compound, symmetry, method, result, measured
alpha-WC(112̄0), -, r2SCAN, work function 4.68 eV, WC (P-6m2): work function 3.6 eV (298 K)
B6 Ba4 N12 Sr5(321), No. 215, r2SCAN, surface energy 0.87 J m-2, -